According to EAM (force field), CuNiPt6 (space group I4/mmm) has an elastic stiffness c44 of 89.27 GPa, a ν_VRH of 0.375, a longitudinal wave speed c_L in a polycrystal of 4.116 km/s, a v_t (polycrystal) of 1.843 km/s and a θ_D^el of 257.4 K. According to DFT-r2SCAN, anti-CdI2-type dititanium oxide (+4.5% shear strain between [0001] and [1-100]) has a near-Fermi-level density of states (DOS, window half-width ≈ 0.2 eV) of 0.331 states/eV per atom, a Fermi velocity averaged over the Fermi surface of 4.180 10⁵ m/s, an E_strain of 8.717 meV atom⁻¹ and a shearing stress of 5.034 GPa. According to DFT-r2SCAN, Ca2ZnSb2 (space group No. 12) (-1% biaxial strain in the (010) plane) has a first-shell Zn bond distance (max.) of 3.115 Å and an ε_⊥ (normal to the (010) plane) of 0.583 %. According to PBEsol+D3(BJ), C6Al2Cl10N2S4 (space group P-1) (at 2 GPa) (remark: doubtful) has an electron effective mass of 1.79 m_0. At the optB88-vdW level, Si5C3 (space group No. 115) (on the lattice of Ge5C3) (remark: doubtful: the k-mesh, or the interpolation on it, may be too coarse) shows a near-Fermi-level density of states (DOS, window half-width ≈ 0.2 eV) of 0.253 states/eV per atom. According to PET-OMat-S+D3(BJ) (machine-learned potential), Ca2CrO3Cl (space group No. 129) has a cell volume per atom of 14.2 A^3/atom. At the DFT-HSE06 level, C5H12Cl2N2Pd (space group P212121) (at 3 GPa) shows an electron effective mass of 4.80 m_0. At the DFT-HSE06 level, Li2Ta2SeTe3 (space group No. 156) (at 1 GPa) shows a lattice parameter a of 3.644 Å, a c-axis length of 14.44 Å, a density ρ of 8.376 g/cc, an average nearest-neighbor distance of 2.726 Å, a shortest Ta–neighbor distance in the first coordination shell of 2.637 Å and a first-shell Ta bond distance (max.) of 2.771 Å. At the DFT-HSE06 level, TiV2C2 (space group No. 71) shows a θ_D^el of 808.4 K. At the DFT-HSE06 level, RbMg4Sb3 (space group P4/mmm) (+1% uniaxial strain along [001], other dimensions held) shows a calculated band-gap energy of 1.40 eV. According to RPA@r²SCAN, TiMo2Ru3 (space group P-6m2) has a heat of formation of 0.02 eV per atom. At the DFT-r2SCAN level, Ti6CrSb2 (space group No. 38) (+2% uniaxial strain along [001], other dimensions held) shows a calculated band-gap energy of 0.00 eV.